Calculated properties

Crystal, Symmetry, Theory, Calculated maximum bandgap in the neighbourhood of the Fermi energy [eV], Calculated gap between the highest occupied and lowest unoccupied levels [eV]
AlMg₂NaS₄, No. 121, N12, 3.541, 3.541